Simulation summary

Formula & System & Theory & Remark & Result \\
\hline
rutile cell of 8 TiO$_2$ formula units with 1 Ti replaced with Zn and 1 O atom removed & lowest-energy config. found, stress = 0, SG Cm & DD-PBE0 on r2SCAN+rVV10 geometries & not checked against measurements & theoretical band gap E$_g$ 3.64 eV \\
rutile TiO2 with 1 Sr for Ti and 1 O vacancy in 8 formula units & lowest arrangement found, stress-free, space group Cm & DD-PBE0 on r2SCAN+rVV10 geometries & not checked against measurements & theoretical band gap E$_g$ 4.39 eV \\
polar orthorhombic (Pca21) HfO2 with La on 12.5% of the cation sites and compensating vacancies on 3.12% of the O sites & (111) film at 0% biaxial strain, one quasi-random Hf28La4O62 cell & HSE06 on r2SCAN+rVV10 geometries & not checked against measurements & theoretical band gap E$_g$ (counting any defect levels) 5.64 eV \\
perovskite SrTiO3 with 4 Ca for Sr in 8 formula units & one quasi-random cell, (001) film at -3% biaxial strain, space group P42mc & HSE06 on r2SCAN+rVV10 geometries & not checked against measurements; for one orientation of the dopants & theoretical band gap E$_g$ 3.81 eV \\
Y,Mo co-doped antipolar orthorhombic Pbca ZrO$_2$ with 12.5% Y and 6.25% Mo on the cation sites & 0 GPa, Zr$_{26}$Y$_4$Mo$_2$O$_{64}$ quasirandom supercell, single configuration & HSE06 on r2SCAN+rVV10 geometries & not checked against measurements & theoretical band gap E$_g$ (counting any defect levels) 3.13 eV \\
polar Pca2₁ Hf$_{0.5}$Zr$_{0.5}$O$_2$ with cation-site fractions of 6.25% Y and 6.25% Ta & 0 GPa, Hf$_{14}$Zr$_{14}$Y$_2$Ta$_2$O$_{64}$ quasirandom supercell, single configuration & r2SCAN+rVV10 & not checked against measurements & theoretical band gap E$_g$ (counting any defect levels) 4.20 eV \\
(31$\bar{4}$0) 180° domain wall in wurtzite BeO & array of kinks spaced 3.5 cells apart on an IDB*, wall moves as the kinks move, -4% equibiaxial strain in the (0001) plane & HSE06 on r2SCAN+rVV10 geometries & not checked against measurements; small changes of the gap are unreliable & theoretical band gap E$_g$ (of a single domain, on the supercell's k-mesh) 10.14 eV; theoretical band gap E$_g$ (with the walls, on the supercell's k-mesh) 10.20 eV; valence band maximum relative to that of a single domain -0.04 eV; CBM relative to the single-domain CBM 0.02 eV \\
polar orthorhombic ZrO$_2$ (space group 29) with a cation-site Ge fraction of 6.25% & coherent with the (111) plane of the polar phase at -2% biaxial strain, in its own most stable orientation, one SQS supercell (Zr$_{30}$Ge$_2$O$_{64}$) & HSE06 on r2SCAN+rVV10 geometries & not checked against measurements & theoretical band gap E$_g$ (counting any defect levels) 5.45 eV \\
rutile-structured TiO$_2$ with Pb-for-Ti and F-for-O substitutions (1 and 2, respectively, per 8-f.u. supercell) & zero-stress geometry, most favorable configuration found, SG Imm2 & DD-PBE0 on r2SCAN+rVV10 geometries & not checked against measurements & theoretical band gap E$_g$ 3.20 eV \\
monoclinic (P21/c) ZrO2 with uncompensated vacancies on 3.12% of the O sites & clamped to the polar phase's (111) plane at 0% biaxial strain, in its own lowest orientation, Zr32O62 cell & HSE06 on r2SCAN+rVV10 geometries & not checked against measurements; the monoclinic phase is strongly distorted & theoretical band gap E$_g$ (counting any defect levels) 1.80 eV \\
tetragonal (P42/nmc) phase of HfO$_2$ doped with La on 6.25% of cation sites, with 1.56% of the O sites vacant for charge compensation & 0 GPa, Hf$_{30}$La$_2$O$_{63}$ quasirandom supercell, single configuration & HSE06 on r2SCAN+rVV10 geometries & not checked against measurements; the tetragonal cell is distorted, and is tetragonal only on average & theoretical band gap E$_g$ (counting any defect levels) 5.85 eV \\
layered hexagonal AlN co-doped with 6.25 cat% Zn and 2.08 cat% W, held flat & 0 GPa, Al$_{44}$Zn$_3$WN$_{48}$ quasirandom supercell, single configuration & HSE06 on r2SCAN+rVV10 geometries & this method missed its lab check & theoretical band gap E$_g$ (counting any defect levels) 2.08 eV \\
wurtzite AlN with In on 16.7% of the cation sites and Y on 16.7% of the cation sites & stress-free, one quasi-random Al32In8Y8N48 cell & GGA-PBEsol & the same calculation in HSE06 missed its lab check & theoretical band gap E$_g$ (counting any defect levels) 2.18 eV \\
Sc-doped rocksalt AlN with 25% of the cation sites substituted & 0 GPa, Al$_{36}$Sc$_{12}$N$_{48}$ quasirandom supercell, single configuration & HSE06 on r2SCAN+rVV10 geometries & this method missed its lab check & theoretical band gap E$_g$ (counting any defect levels) 2.98 eV \\
Be-doped rocksalt AlN with 6.25% cation substitution and charge-compensating vacancies on 2.08% of the nitrogen sites & 0 GPa, Al$_{45}$Be$_3$N$_{47}$ quasirandom supercell, single configuration & HSE06 on r2SCAN+rVV10 geometries & this method missed its lab check & theoretical band gap E$_g$ (counting any defect levels) 2.45 eV \\
monoclinic (P21/c) HfO2 with Ba on 3.12% of the cation sites and compensating vacancies on 1.56% of the O sites & clamped to the polar phase's (001) plane at -2% biaxial strain, in its own lowest orientation, one quasi-random Hf31BaO63 cell & LDA & not checked against measurements & theoretical band gap E$_g$ (counting any defect levels) 3.94 eV \\
La,W co-doped antipolar orthorhombic Pbca HfO$_2$ with 12.5% La and 6.25% W on the cation sites & 0 GPa, Hf$_{26}$La$_4$W$_2$O$_{64}$ quasirandom supercell, single configuration & r2SCAN+rVV10 & not checked against measurements & theoretical band gap E$_g$ (counting any defect levels) 2.69 eV \\
Hf$_{0.5}$Zr$_{0.5}$O$_2$ with tungsten on 6.25% of its cation sites and charge-compensating vacancies on 3.12% of its cation sites, in the polar orthorhombic Pca2_1 phase & zero external stress, single Zr$_{15}$Hf$_{14}$W$_2$O$_{64}$ SQS cell, lowest-lying free (unconstrained) switching path found, 32-f.u. cell & HSE06 on r2SCAN+rVV10 geometries & - & theoretical band gap E$_g$ (at the transition state) 4.33 eV \\
vacancy-compensated Mg-doped HfO$_2$ in the antipolar Pbca structure, 3.12% Mg on cation sites, 1.56% V_O on O sites & coherent with the (111) plane of the polar phase at 0% biaxial strain, in its own most stable orientation, one SQS supercell (Hf$_{31}$MgO$_{63}$) & HSE06 on r2SCAN+rVV10 geometries & not checked against measurements & theoretical band gap E$_g$ (counting any defect levels) 5.46 eV \\
monoclinic P21/c phase of Hf$_{0.5}$Zr$_{0.5}$O$_2$ with 3.12 cat.% Si and an uncompensated O-vacancy site fraction of 1.56% & 0 GPa, Zr$_{16}$Hf$_{15}$SiO$_{63}$ quasirandom supercell, single configuration & HSE06 on r2SCAN+rVV10 geometries & not checked against measurements & theoretical band gap E$_g$ (counting any defect levels) 1.71 eV \\
Ga$_{0.75}$Sc$_{0.25}$N (wurtzite), O content 6.25% of anion sites, compensating cation vacancies 2.08% of cation sites & stress-free, single Ga$_{35}$Sc$_{12}$N$_{45}$O$_3$ special quasirandom structure, collective polarization reversal through the hexagonal-BN-like intermediate & HSE06 on r2SCAN+rVV10 geometries & - & theoretical band gap E$_g$ (at the transition state) 2.87 eV \\
wurtzite AlN with Ca on 25% of the cation sites and Zr on 25% of the cation sites & stress-free, one quasi-random Al24Ca12Zr12N48 cell & GGA-PBEsol & the same calculation in HSE06 missed its lab check & theoretical band gap E$_g$ (counting any defect levels) 1.44 eV \\
Sn-doped BaTiO$_3$ perovskite (3 Sn replacing Ti per 8 f.u.) & one SQS supercell relaxed to zero stress, Cm symmetry & DD-PBE0 on r2SCAN+rVV10 geometries & not checked against measurements & theoretical band gap E$_g$ 4.38 eV \\
polar Pca2₁ ZrO$_2$ with cation-site fractions of 6.25% La and 6.25% Nb & 0 GPa, Zr$_{28}$La$_2$Nb$_2$O$_{64}$ quasirandom supercell, single configuration & HSE & not checked against measurements & theoretical band gap E$_g$ (counting any defect levels) 4.75 eV \\
Zn-Si co-doped wurtzite GaN with 16.7% Zn and 16.7% Si on the cation sites & (0001) film, -2% biaxial strain, one Ga$_{32}$Zn$_8$Si$_8$N$_{48}$ SQS & HSE06 on r2SCAN+rVV10 geometries & this method missed its lab check & theoretical band gap E$_g$ (counting any defect levels) 2.71 eV \\
rutile-type TiO$_2$–HfO$_2$ superlattice with (110) interfaces & period of 1 + 1 cation planes, relaxed to zero stress, Pm & GGA-PBEsol & not checked against measurements & theoretical band gap E$_g$ 2.38 eV \\
Al$_{0.67}$Sc$_{0.33}$N, layered hexagonal, buckling suppressed by constraint, Hf dopant on 6.25% and compensating V$_{cation}$ on 2.08% of cation sites & 0 GPa, Al$_{28}$Sc$_{16}$Hf$_3$N$_{48}$ quasirandom supercell, single configuration & r²SCAN & the same calculation in HSE06 missed its lab check & theoretical band gap E$_g$ (counting any defect levels) 1.86 eV \\
polar orthorhombic (Pca21) ZrO2 with Gd on 6.25% of the cation sites, Ce on 3.12% of the cation sites and compensating vacancies on 1.56% of the O sites & stress-free, one quasi-random Zr29Gd2CeO63 cell, uniform polarization reversal through the tetragonal structure & HSE06 on r2SCAN+rVV10 geometries & 4f levels left out & theoretical band gap E$_g$ (at the transition state) 3.88 eV \\
monoclinic (P21/c) Hf0.5Zr0.5O2 with Ge on 6.25% of the cation sites & clamped to the polar phase's (111) plane at -1% biaxial strain, in its own lowest orientation, one quasi-random Hf15Zr15Ge2O64 cell & HSE06 on r2SCAN+rVV10 geometries & not checked against measurements; the monoclinic phase is strongly distorted & theoretical band gap E$_g$ (counting any defect levels) 5.66 eV \\
180° ferroelectric domain wall parallel to (110) in the polar orthorhombic (Pca2_1) phase of ZrO$_2$ & with the tetragonal pattern kept and the polar layers shifted by half a cell & HSE06 on r2SCAN+rVV10 geometries & not checked against measurements & theoretical band gap E$_g$ (of a single domain, on the supercell's k-mesh) 5.57 eV; theoretical band gap E$_g$ (with the walls, on the supercell's k-mesh) 5.56 eV; valence band maximum relative to that of a single domain 0.03 eV; CBM relative to the single-domain CBM 0.03 eV \\
cation-deficient rocksalt GaN with 18.8% Hf and 6.25% compensating vacancies on the cation sublattice & 0 GPa, Ga$_{36}$Hf$_9$N$_{48}$ quasirandom supercell, single configuration & HSE06 on r2SCAN+rVV10 geometries & this method missed its lab check & theoretical band gap E$_g$ (counting any defect levels) 2.98 eV \\
rock salt Zn0.67Mg0.33O with Sn on 2.08% of the cation sites and compensating vacancies on 2.08% of the cation sites & stress-free, one quasi-random Zn30Mg16SnO48 cell & r2SCAN+rVV10 & the same calculation in HSE06 missed its lab check & theoretical band gap E$_g$ (counting any defect levels) 2.25 eV \\